Calculated properties

According to r2SCAN, Ni interstitial at the Si core of the vacancy-type Frank partial in SiC (carborundum) in P6$_{3}$mc (polytype 4H, Burgers vector b = 1/4[0001], line sense ⟨11-20⟩, fault lying in (0001), best core structure located, defects 12.3 Å apart along the core) has a nearest-neighbor distance of Ni in bulk, q = 0 of 1.98 Å, a Löwdin charge of Ni in the bulk, charge state 0 of 0.68 e and a defect-induced volume change upon relaxation in the bulk, charge 0 of 8.6 Å^3.
At the r2SCAN level, Ni_Ga at the perfect screw dislocation in GaAs (gallium monoarsenide) in F$\bar{4}$3m (Burgers vector 1/2⟨110⟩, line along ⟨110⟩, core structure: glide set, reconstructed with a double period, one defect per 16.0 Å of line) shows a nearest-neighbor distance of Ni at the dislocation core, charge state -1 of 2.35 Å, a Löwdin charge on Ni at the dislocation core in charge state -1 of 0.75 e, a Hirshfeld-projected atomic moment of nickel at the dislocation core for defect charge -1 of 1.16 μ_B, a distance from the dislocation core center to the most stable site, q = -1 of 2.7 Å and an excess Voronoi volume, in the undecorated dislocation core, of the lowest-energy site for defect charge -1 of 5.6 %.